Computed values

Calculations on amorphous Si70Al23Ti7 oxide with HSE06 (remark: a learned potential made the glass) yield a calculated bandgap energy with band tails included of 4.896 eV. With HSE06, we obtain for non-crystalline Si–Ta–La–O (19.7 at.% Si, 8.2 at.% Ta, 4.9 at.% La and 67.2 at.% O) (remark: a learned potential made the glass) a calculated bandgap energy with band tails included of 5.396 eV. Calculations on non-crystalline Si–Ta–O (27.3 at.% Si, 5.2 at.% Ta and 67.5 at.% O) with HSE06 (remark: a learned potential made the glass) yield a calculated bandgap energy with band tails included of 5.455 eV. With HSE06, we obtain for non-crystalline Si–Ta–O (21.5 at.% Si, 10.1 at.% Ta and 68.4 at.% O) (remark: a learned potential made the glass) a calculated bandgap energy with band tails included of 5.311 eV. With r²SCAN, we obtain for non-crystalline Si–Al–O–N (22.9 at.% Si, 16.6 at.% Al, 40.6 at.% O and 20 at.% N) (remark: a learned potential made the glass) a calculated bandgap energy with band tails included of 3.722 eV. With r²SCAN, we obtain for non-crystalline Si–Al–Mg–O (25.2 at.% Si, 7.5 at.% Al, 2.8 at.% Mg and 64.5 at.% O) (remark: a learned potential made the glass) a calculated bandgap energy with band tails included of 4.760 eV. With HSE06, we obtain for non-crystalline Si–Sr–Al–O–N (23.6 at.% Si, 11.2 at.% Sr, 5.2 at.% Al, 47.4 at.% O and 12.6 at.% N) (remark: a learned potential made the glass) a calculated bandgap energy with band tails included of 4.419 eV. With HSE06, we obtain for non-crystalline Si–Ta–O–N (21.2 at.% Si, 11.4 at.% Ta, 59.9 at.% O and 7.4 at.% N) (remark: a learned potential made the glass) a calculated bandgap energy with band tails included of 3.859 eV. With HSE06, we obtain for non-crystalline Al–Si–O–N (23.1 at.% Al, 16.8 at.% Si, 43.9 at.% O and 16.2 at.% N) (remark: a learned potential made the glass) a calculated bandgap energy with band tails included of 4.368 eV. With r²SCAN, we obtain for non-crystalline Si–Mg–Y–O (27.7 at.% Si, 5.3 at.% Mg, 2.5 at.% Y and 64.5 at.% O) (remark: a learned potential made the glass) a calculated bandgap energy with band tails included of 4.699 eV. Calculations on non-crystalline Si–Ta–Al–Ti–O (15.5 at.% Si, 10 at.% Ta, 3.9 at.% Al, 2.9 at.% Ti and 67.7 at.% O) with HSE06 (remark: a learned potential made the glass) yield a calculated bandgap energy with band tails included of 4.786 eV. Calculations on non-crystalline Sr–Si–La–O (19.8 at.% Sr, 17.4 at.% Si, 3.2 at.% La and 59.5 at.% O) with HSE06 (remark: a learned potential made the glass) yield a calculated bandgap energy with band tails included of 5.174 eV. Calculations on non-crystalline Si–Y–O (31.1 at.% Si, 2.7 at.% Y and 66.2 at.% O) with r²SCAN (remark: a learned potential made the glass) yield a calculated bandgap energy with band tails included of 5.159 eV. Calculations on non-crystalline Si–Sc–O–N (32.3 at.% Si, 4 at.% Sc, 49.7 at.% O and 14 at.% N) with HSE06 (remark: a learned potential made the glass) yield a calculated bandgap energy with band tails included of 4.574 eV. Calculations on non-crystalline Al–Si–La–O (27.7 at.% Al, 7.7 at.% Si, 3.1 at.% La and 61.5 at.% O) with HSE06 (remark: a learned potential made the glass) yield a calculated bandgap energy with band tails included of 5.400 eV. Calculations on non-crystalline Al–Sr–Si–O (22.1 at.% Al, 11.9 at.% Sr, 7 at.% Si and 59 at.% O) with HSE06 (remark: a learned potential made the glass) yield a calculated bandgap energy with band tails included of 5.138 eV. With r²SCAN, we obtain for non-crystalline Si–Sr–Ti–O (26.7 at.% Si, 6.8 at.% Sr, 2.1 at.% Ti and 64.4 at.% O) (remark: a learned potential made the glass) a calculated bandgap energy with band tails included of 3.279 eV. Calculations on non-crystalline Mg–Al–Si–O (22.5 at.% Mg, 14.7 at.% Al, 6.1 at.% Si and 56.7 at.% O) with r²SCAN (remark: a learned potential made the glass) yield a calculated bandgap energy with band tails included of 3.749 eV. With HSE06, we obtain for amorphous Si86Ta14 oxynitride with 7% N (remark: a learned potential made the glass) a calculated bandgap energy with band tails included of 4.325 eV. With r²SCAN, we obtain for hydrogenated amorphous silicon, with 10% H (remark: a learned potential made the glass) a calculated energy gap including localized tail states of 1.10 eV. Calculations on non-crystalline Y–Si–Al–O (15.9 at.% Y, 15.2 at.% Si, 5.9 at.% Al and 63 at.% O) with HSE06 (remark: a learned potential made the glass) yield a calculated bandgap energy with band tails included of 5.841 eV. With HSE06, we obtain for non-crystalline Si–Sr–Y–O–N (25.4 at.% Si, 6.6 at.% Sr, 4.8 at.% Y, 60 at.% O and 3.2 at.% N) (remark: a learned potential made the glass) a calculated bandgap energy with band tails included of 5.044 eV. With r²SCAN, we obtain for non-crystalline Si–Al–Y–O (15.2 at.% Si, 12.2 at.% Al, 9.6 at.% Y and 63 at.% O) (remark: a learned potential made the glass) a calculated bandgap energy with band tails included of 4.541 eV. Calculations on amorphous Si56Mg35Ti9 oxide with r²SCAN (remark: a learned potential made the glass) yield a calculated bandgap energy with band tails included of 2.966 eV. With HSE06, we obtain for amorphous Si73Y27 oxynitride with 32% N (remark: a learned potential made the glass) a calculated bandgap energy with band tails included of 4.567 eV. Calculations on non-crystalline Si–Sr–Mg–O (22.2 at.% Si, 10.1 at.% Sr, 6.6 at.% Mg and 61.1 at.% O) with HSE06 (remark: a learned potential made the glass) yield a calculated bandgap energy with band tails included of 5.446 eV. With HSE06, we obtain for non-crystalline Si–Ti–O–N (33.3 at.% Si, 1.8 at.% Ti, 54.5 at.% O and 10.4 at.% N) (remark: a learned potential made the glass) a calculated bandgap energy with band tails included of 3.955 eV. Calculations on non-crystalline Si–Al–Ti–O–N (20.7 at.% Si, 14.8 at.% Al, 3.5 at.% Ti, 41.4 at.% O and 19.5 at.% N) with HSE06 (remark: a learned potential made the glass) yield a calculated bandgap energy with band tails included of 3.171 eV. Calculations on non-crystalline Al–Si–O–N (19.7 at.% Al, 19.7 at.% Si, 44.3 at.% O and 16.4 at.% N) with HSE06 (remark: a learned potential made the glass) yield a calculated bandgap energy with band tails included of 4.588 eV. Calculations on non-crystalline La–Al–Si–O (22.7 at.% La, 8.5 at.% Al, 7.3 at.% Si and 61.5 at.% O) with HSE06 (remark: a learned potential made the glass) yield a calculated bandgap energy with band tails included of 5.307 eV. With HSE06, we obtain for non-crystalline Si–Al–La–O–N (16 at.% Si, 15.1 at.% Al, 9.8 at.% La, 38.4 at.% O and 20.7 at.% N) (remark: a learned potential made the glass) a calculated bandgap energy with band tails included of 4.346 eV. Calculations on non-crystalline Sr–Si–Mg–O (20.7 at.% Sr, 17.4 at.% Si, 3.3 at.% Mg and 58.7 at.% O) with HSE06 (remark: a learned potential made the glass) yield a calculated bandgap energy with band tails included of 5.311 eV.